First-principles data

vdW-DF2 predicts that SnMn₃C [No. 221] (remark: doubtful: it includes the strain energy of another functional's geometry) has a heat of formation of 0.30 eV per atom.
PET-MAD-S 1.6 (machine-learned potential) predicts that AlGaNAs [No. 156] has a heat of formation of -0.46 eV per atom.
DFT-PBEsol predicts that Al₂Ga₂PSb₃ [No. 6] has a heat of formation of -0.14 eV per atom.
optB88-vdW gives PbZrSr₂O₆ [No. 225] (remark: doubtful: it includes the strain energy of another functional's geometry) a heat of formation of -2.84 eV per atom.
DFT-PBE gives Zr₂GeSiO₈ [No. 156] (remark: doubtful: it includes the strain energy of another functional's geometry) a heat of formation of -2.58 eV per atom.
vdW-DF-cx predicts that 1T-NbTe₂ [No. 164] (remark: doubtful: it includes the strain energy of another functional's geometry) has a heat of formation of -0.40 eV per atom.
PBE+U predicts that BaTbFe3O7 [Cmm2] has a heat of formation of -2.41 eV per atom.
DFT (LDA) predicts that Sn₈S₃Se₃Te₂ [No. 6] (remark: doubtful: it includes the strain energy of another functional's geometry) has a heat of formation of -0.39 eV per atom.
r²SCAN+rVV10 gives SnSi4CGe4 [R3m] (remark: doubtful: it includes the strain energy of another functional's geometry) a heat of formation of 0.34 eV per atom.
DFT-PBEsol gives WTiO₅ [No. 6] (remark: doubtful: it relaxed to a cell whose proportions differ from the given one's by over 8%) a heat of formation of -2.51 eV per atom.
DFT-PBEsol predicts that LuScO₃ [No. 156] has a heat of formation of -3.56 eV per atom.
PET-OMat-S (machine-learned potential) predicts that W₂Ta₄HfC₇ [No. 160] has a heat of formation of -0.46 eV per atom.